optB86b-vdW predicts that Si$_{3}$P$_{2}$S$_{7}$ in C2 has a volume per atom of 25.1 A^3/atom. r2SCAN predicts that Zn2(SO4)S in C2/m has a volume per atom of 15.2 A^3/atom.